Computed values

compound  case  method  remark  total energy relative to the wurtzite structure [meV per formula unit]
layered hexagonal (held flat) GaN with Ca on 8.33% of the cation sites and Nb on 4.17% of the cation sites  stress-free, one quasi-random Ga42Ca4Nb2N48 cell  DFT-PBEsol  not checked against measurements  350.2
zinc blende AlN with Ga on 12.5% of the cation sites and Gd on 12.5% of the cation sites  stress-free, one quasi-random Al36Ga6Gd6N48 cell  DFT-PBEsol  not checked against measurements  39.1
rock-salt AlN co-doped with 25 at.% Be and 25 at.% Si (cation basis)  stress-free, one quasi-random Al24Be12Si12N48 cell  DFT-PBEsol  the same calculation in r2SCAN+rVV10 missed its lab check  436.1
planar-constrained hexagonal h-AlN with 16.7% of the cations replaced by Mg and 16.7% by Sn  stress-free, one quasi-random Al32Mg8Sn8N48 cell  HSE06 on r2SCAN+rVV10 geometries  not checked against measurements  222.8